formula  symmetry  theory  net moment [μB per atom]
NaCaTaS$_4$  Pnma  r²SCAN+rVV10  0.00